First-principles data

Within HSE06, substitutional Mn on the Al site (Mn_Al) in α-Al₂O₃ in R3̄c (charge +1, spin 3/2, about C3 symmetry, nucleus: O with 1 Mn at 1.87 Å and 3 Al at 1.88 to 2.02 Å, 1.87 Å from the atom with the most spin, mean of 3 alike) is found to have a principal component of A(¹⁷O) with the smallest absolute value of -2.32 MHz, a ¹⁷O principal hyperfine coupling constant (middle by magnitude) of -4.85 MHz, a principal component of A(¹⁷O) with the largest absolute value of 7.52 MHz and a core contribution to the ¹⁷O Fermi contact term of 0.55 MHz.
Within HSE06, substitutional Pb on the Hf site (Pb_Hf) in m-HfO₂ (charge +1, spin 1/2, about C1 symmetry, nucleus: O with 3 Hf at 2.04 to 2.16 Å, 2.66 Å from the atom with the most spin) is found to have a principal component of A(¹⁷O) with the smallest absolute value of 0.76 MHz, a ¹⁷O principal hyperfine coupling constant (middle by magnitude) of 0.96 MHz, a principal component of A(¹⁷O) with the largest absolute value of -34.3 MHz and a core contribution to the ¹⁷O Fermi contact term of 9.87 MHz.
A La–vacancy defect pair (La_Hf–Vac_O) in ordered Hf₀.₅Zr₀.₅O₂ in Pc (polar orthorhombic phase, Hf and Zr in alternate (001) planes, charge 0, spin 1/2, on the O site with 2 Hf and 1 Zr at a mean 2.11 Å, about C1 symmetry, nucleus: O with 2 Hf at 2.03 to 2.24 Å and 1 Zr at 2.15 Å, 4.02 Å from the atom with the most spin) was studied in HSE06, where its principal component of A(¹⁷O) with the smallest absolute value equals -5.48 MHz, its ¹⁷O principal hyperfine coupling constant (middle by magnitude) equals -5.66 MHz, its principal component of A(¹⁷O) with the largest absolute value equals -11.5 MHz and its core contribution to the ¹⁷O Fermi contact term equals 1.28 MHz.
A Ge–vacancy defect pair (Ge_Zr–Vac_O) in monoclinic ZrO₂ in P2₁/c (charge -1, spin 1/2, on the O site with 3 Zr at a mean 2.09 Å, about C1 symmetry, nucleus: O with 3 Zr at 2.07 to 2.13 Å, 2.69 Å from the atom with the most spin) was studied in HSE06, where its principal component of A(¹⁷O) with the smallest absolute value equals -23.2 MHz, its ¹⁷O principal hyperfine coupling constant (middle by magnitude) equals -23.3 MHz, its principal component of A(¹⁷O) with the largest absolute value equals -33.5 MHz and its core contribution to the ¹⁷O Fermi contact term equals 2.28 MHz.
Within HSE06, Ti on Hf's site next to interstitial H in HfSiO4 in I41/amd (charge 0, spin 1/2, about C1 symmetry, nucleus: O with 1 Si at 1.61 Å, 1 Ti at 2.09 Å and 1 Hf at 2.21 Å, 2.09 Å from the atom with the most spin) is found to have a principal component of A(¹⁷O) with the smallest absolute value of 0.22 MHz, a ¹⁷O principal hyperfine coupling constant (middle by magnitude) of 6.57 MHz, a principal component of A(¹⁷O) with the largest absolute value of 7.49 MHz and a core contribution to the ¹⁷O Fermi contact term of 1.02 MHz.
Within HSE06, substitutional Ni on the Mg site (Ni_Mg) in MgO (charge +1, spin 1/2, about D4h symmetry, nucleus: O with 5 Mg at 2.09 to 2.11 Å and 1 Ni at 2.13 Å, 2.13 Å from the atom with the most spin, mean of 2 alike) is found to have a principal component of A(¹⁷O) with the smallest absolute value of -31.6 MHz, a ¹⁷O principal hyperfine coupling constant (middle by magnitude) of -31.6 MHz, a principal component of A(¹⁷O) with the largest absolute value of -78.3 MHz and a core contribution to the ¹⁷O Fermi contact term of 12.0 MHz.
A Hf–S defect pair (Hf_Si–S_O) in quartz (SiO₂) in P3₂21 (charge +3, spin 1/2, about C1 symmetry, nucleus: O with 2 Si at 1.59 to 1.64 Å, 3.89 Å from the atom with the most spin) was studied in HSE06, where its principal component of A(¹⁷O) with the smallest absolute value equals -2.40 MHz, its ¹⁷O principal hyperfine coupling constant (middle by magnitude) equals -2.50 MHz, its principal component of A(¹⁷O) with the largest absolute value equals -4.58 MHz and its core contribution to the ¹⁷O Fermi contact term equals 0.38 MHz.